Compound  Case  Theory  Remark  Result
amorphous SiO₂ surface with an OH density of 4.1 nm⁻²  reaction Ru(C6H6)(chd) → Ru(C6H6)* + chd (Ru(C6H6)(chd) = (benzene)(1,3-cyclohexadiene)ruthenium) at a full inhibitor layer of (dimethylamino)trimethylsilane (bound by SiMe3(NMe2) + H* → SiC3H9* + C2H7N; 2.8 per nm²), 1.45 nm² cell  ωB97M-V//r²SCAN+rVV10  not checked against measurements; a higher saddle may lie on the way; from a constrained structure, not a true saddle; one patch of a glass that a learned potential made; the constraint may raise the top; the slab has a lower form; the true top may be higher  transition-state energy (relative to the separated reactants) 3.67 eV; activation barrier (from the adsorbed state) 4.44 eV; shift of the transition-state energy by the inhibitor (inhibited less uninhibited surface, each at its best site) 2.93 eV
hydrogenated amorphous silicon carbon nitride (SiCN:H) with 21 at.% H (model composition Si₄₆N₃₂C₂₆H₂₈)  reaction Si-C + H2O → Si-OH + H-C of one molecule with one Si-C bond, at one 1.92 Å bond picked for a low transition state, with the attacked Si bonded to 2 N and 2 C, and the leaving C to 1 H and 3 Si at angles of 84°, 111° and 113° to the bond  rev-vdW-DF2 on r²SCAN+rVV10 geometries  barely checked against measurements; the glass is a bond-switching model; other bonds change too; this glass's gap and easiest reactions may be those of defects; probably about 0.2 eV too low, to judge by coupled cluster on molecules; the highest of 2 saddles; a higher saddle may lie on the way; counted from a lower form of the glass  transition-state energy (relative to the free gas and the empty glass) 0.62 eV
bare W(110)  reaction Hf(NMe2)4 → C8H23HfN4* + H* (by C-H scission; Hf(NMe2)4 = tetrakis(dimethylamido)hafnium) at a full inhibitor layer of iodoethane (bound by EtI → C2H4* + I* + ½ H2; 2.7 per nm²), 1.48 nm² cell  optB88-vdW//r²SCAN+rVV10  not checked against measurements; the inhibitors move aside, over an unknown barrier  transition-state energy (relative to the separated reactants) 0.23 eV; activation barrier (from the adsorbed state) 1.18 eV; shift of the transition-state energy by the inhibitor (inhibited less uninhibited surface, each at its best site) 3.16 eV; reaction energy (from the separated reactants to the adsorbed products) -0.20 eV
clean Ru(0001) surface  reaction [C2H3O2]* + HfCl4 → Cl* + [C2H3O2]HfCl3* at a full inhibitor layer of acetic acid (bound by AcOH → C2H3O2* + ½ H2; 7.6 per nm²), less one molecule per cell,, 1.57 nm² cell  r²SCAN+rVV10  not checked against measurements; a higher saddle may lie on the way  transition-state energy (relative to the separated reactants) -0.67 eV; activation barrier (from the adsorbed state) 0.65 eV
clean Cu(111) surface  reaction Hf(NMe2)4 → C8H23HfN4* + H* (by C-H scission; Hf(NMe2)4 = tetrakis(dimethylamido)hafnium) at a full inhibitor layer of iodoethane (bound by EtI → C2H5* + I*; 2.7 per nm²), 1.48 nm² cell  r²SCAN+rVV10  not checked against measurements; the inhibitors move aside, over an unknown barrier  transition-state energy (relative to the separated reactants) 0.12 eV; activation barrier (from the adsorbed state) 0.87 eV
amorphous HfO₂ surface with an OH density of 6.7 nm⁻²  reaction O-H* + HfCl4 → O-HfCl3* + HCl at a full inhibitor layer of iodoethane (bound by EtI → C2H5* + I*; 1.7 per nm²), 1.19 nm² cell  ωB97M-V//r²SCAN+rVV10  not checked against measurements; one patch of a glass that a learned potential made  transition-state energy (relative to the separated reactants) -0.60 eV; activation barrier (from the adsorbed state) 1.31 eV; shift of the transition-state energy by the inhibitor (inhibited less uninhibited surface, each at its best site) 1.00 eV; reaction energy (from the separated reactants to the adsorbed products) -0.85 eV; reaction energy (from the separated reactants to the separated products) -0.65 eV
amorphous Ta₂O₅ surface with an OH density of 4.7 nm⁻²  reaction MoCl5 → MoCl4* + Cl* at a full inhibitor layer of aniline (bound by aniline + OH* → C6H6N* + H2O; 3.9 per nm²), 1.27 nm² cell  HSE06-D3(BJ)//r²SCAN+rVV10  not checked against measurements; from a constrained structure, not a true saddle; one patch of a glass that a learned potential made; the constraint may raise the top; the slab has a lower form  transition-state energy (relative to the separated reactants) 0.95 eV
hydroxylated m-ZrO₂(1̄11) slab carrying 4.5 bridging OH per nm²  reaction Ru(tmm)(CO)3 → Ru(tmm)(CO)2* + CO (Ru(tmm)(CO)3 = tricarbonyl(trimethylenemethane)ruthenium) at a full inhibitor layer of butanal (bound by butanal + H* → C4H9O*; 3.0 per nm²), less one molecule per cell,, 1.33 nm² cell  r²SCAN+rVV10  not checked against measurements  transition-state energy (relative to the separated reactants) 0.88 eV; activation barrier (from the adsorbed state) 1.86 eV; shift of the transition-state energy by the inhibitor (inhibited less uninhibited surface, each at its best site) 0.18 eV; reaction energy (from the separated reactants to the adsorbed products) 0.68 eV; reaction energy (from the separated reactants to the separated products) 0.72 eV
clean Pt(111) surface  reaction Ru(tmm)(CO)3 → Ru(tmm)(CO)2* + CO* (Ru(tmm)(CO)3 = tricarbonyl(trimethylenemethane)ruthenium) at a full inhibitor layer of bis(dimethylamino)dimethylsilane (bound by SiMe2(NMe2)2 → SiC6H17N2* + ½ H2; 1.2 per nm²), 1.67 nm² cell  rev-vdW-DF2//r²SCAN+rVV10  not checked against measurements  transition-state energy (relative to the separated reactants) -1.60 eV; activation barrier (from the adsorbed state) 0.02 eV; shift of the transition-state energy by the inhibitor (inhibited less uninhibited surface, each at its best site) 1.40 eV; reaction energy (from the separated reactants to the adsorbed products) -2.50 eV
a-SiC:H with 42 at.% H (modeled as Si₄₀C₄₄H₆₀)  reaction Si-Si + NH3 → Si-NH2 + H-Si of one molecule with one Si-Si bond, lowest found in a search over such bonds  r²SCAN on r²SCAN+rVV10 geometries  barely checked against measurements; the glass is a bond-switching model; probably about 0.2 eV too low, to judge by coupled cluster on molecules  transition-state energy (relative to the free gas and the empty glass) 1.69 eV
clean TiN(100)  reaction Ru(tmm)(CO)3 → Ru(tmm)(CO)2* + CO* (Ru(tmm)(CO)3 = tricarbonyl(trimethylenemethane)ruthenium) at a full inhibitor layer of 1-hexyne (bound by BuCCH → C6H9* + ½ H2; 5.6 per nm²), 1.78 nm² cell  optB88-vdW//r²SCAN+rVV10  not checked against measurements; a higher saddle may lie on the way; a spectator ligand has slipped on or left its metal; an unconfirmed saddle; the inhibitors move aside, over an unknown barrier  transition-state energy (relative to the separated reactants) 2.20 eV; shift of the transition-state energy by the inhibitor (inhibited less uninhibited surface, each at its best site) 2.77 eV
amorphous Si₃N₄ surface with 4.3 NH₂ nm⁻² and 4.3 NH nm⁻²  reaction [C5H7O2]* + HfCpCl3 → Cl* + [C5H7O2]Hf(C5H5)Cl2 (HfCpCl3 = trichloro(cyclopentadienyl)hafnium) at a full inhibitor layer of acetylacetone (enol) (bound by Hacac + NH2* → C5H7O2* + NH3; 3.4 per nm²), 1.16 nm² cell  rev-vdW-DF2//r²SCAN+rVV10  not checked against measurements; from a constrained structure, not a true saddle; its edge-sharing tetrahedra may be unusually reactive; one patch of a glass that a learned potential made; the slab has a lower form  transition-state energy (relative to the separated reactants) 3.36 eV; activation barrier (from the adsorbed state) 4.36 eV
H-containing amorphous SiOCN (11 at.% H, simulated as Si₄₀O₄₀N₁₈C₁₀H₁₄)  reaction Si-O + H2 → Si-H + H-O of one molecule with one Si-O bond, at one 1.62 Å bond picked as typical, with the attacked Si bonded to 3 O and 1 N, and the leaving O to 2 Si at an angle of 120° to the bond  r²SCAN on r²SCAN+rVV10 geometries  barely checked against measurements; the glass is a bond-switching model; probably about 0.2 eV too low, to judge by coupled cluster on molecules; the attacked bond doesn't fully break  transition-state energy (relative to the free gas and the empty glass) 2.89 eV; activation barrier (from the molecule's lowest state beside the bond) 2.90 eV
amorphous Al₂O₃ surface with an OH density of 7.2 nm⁻²  reaction [C5H7O2]* + Mo(PhEt)2 → [C5H7O2]Mo(PhEt)* + PhEt (Mo(PhEt)2 = bis(ethylbenzene)molybdenum) at a full inhibitor layer of acetylacetone (enol) (bound by Hacac + OH* → C5H7O2* + H2O; 3.6 per nm²), less one molecule per cell,, 1.11 nm² cell  optB88-vdW//r²SCAN+rVV10  not checked against measurements; a lower path may exist; from a constrained structure, not a true saddle; one patch of a glass that a learned potential made; the slab has a lower form  transition-state energy (relative to the separated reactants) 1.85 eV
hydrogenated amorphous silicon carbon nitride (SiCN:H) with 39 at.% H (model composition Si₃₆N₂₂C₂₈H₅₄)  reaction Si-H + HCl → Si-Cl + H2 of one molecule with one Si-H bond, lowest found in a search over such bonds  rev-vdW-DF2 on r²SCAN+rVV10 geometries  barely checked against measurements; the glass is a bond-switching model; probably about 0.2 eV too low, to judge by coupled cluster on molecules  transition-state energy (relative to the free gas and the empty glass) 0.51 eV
a-WO₃ surface (4.1 OH nm⁻²) representing the native oxide of tungsten  reaction Ru(PhEt)(Et-chd) → C16H21Ru* + H* (by C-H scission; Ru(PhEt)(Et-chd) = (1-ethyl-1,4-cyclohexadiene)(ethylbenzene)ruthenium), 1.46 nm² cell  optB88-vdW//r²SCAN+rVV10  r2SCAN+rVV10 missed its lab check on barriers; a lower path may exist; one patch of a glass that a learned potential made; the path was followed in a higher electronic state  transition-state energy (relative to the separated reactants) 0.01 eV